Simulation summary

ordered Hf0.5Ti0.5B2 (space group Immm, orthorhombic)
functional: DFT (r2SCAN)
phonon-limited resistivity at 300 K: 6.0 μΩ cm

AuAs (space group Cmcm, orthorhombic)
functional: DFT-PBEsol
phonon-limited resistivity at 300 K: 19.4 μΩ cm

NbNiAl2 (space group Pmmn, orthorhombic)
functional: DFT (r2SCAN)
phonon-limited resistivity at 300 K: 77.1 μΩ cm

Y5Ag (space group P4/mmm)
functional: DFT-PBEsol
phonon-limited resistivity at 300 K: 58.3 μΩ cm

ZrRuPdSi2 (space group I-4m2)
functional: DFT-PBEsol
phonon-limited resistivity at 300 K: 20.6 μΩ cm

MgRh3In2 (space group P-3m1, trigonal)
functional: DFT-PBEsol
phonon-limited resistivity at 300 K: 4.5 μΩ cm

ScTi2N (space group Cmmm, orthorhombic)
functional: DFT-PBEsol
phonon-limited resistivity at 300 K: 25.8 μΩ cm

GaAs (space group P63/mmc, hexagonal), with the lattice vectors of AlAs
functional: DFT-PBEsol
phonon-limited resistivity at 300 K: 21.1 μΩ cm

CuHfP2 (space group P4/nmm, tetragonal)
functional: DFT-PBEsol
phonon-limited resistivity at 300 K: 22.2 μΩ cm

IrAuSn4 (space group P4/mmm, tetragonal)
functional: DFT-PBEsol
phonon-limited resistivity at 300 K: 19.8 μΩ cm

TiWAu (space group P-3m1, trigonal)
functional: DFT (r2SCAN)
phonon-limited resistivity at 300 K: 50.7 μΩ cm

TiW6 (space group R-3m)
functional: DFT (r2SCAN)
phonon-limited resistivity at 300 K: 5.6 μΩ cm

ZrVW2 (space group P4/mmm), on the lattice of NbVW2
functional: DFT-PBEsol
phonon-limited resistivity at 300 K: 15.3 μΩ cm

Ta4Al2CN (space group P-3m1)
functional: DFT (r2SCAN)
phonon-limited resistivity at 300 K: 20.1 μΩ cm

Mo2Nb2CN3 (space group Pmm2, orthorhombic)
functional: DFT (r2SCAN)
phonon-limited resistivity at 300 K: 17.3 μΩ cm

fcc Cu
functional: DFT (r2SCAN)
phonon-limited resistivity at 300 K: 1.7 μΩ cm
observed: resistivity 1.75 μΩ cm (cold-worked)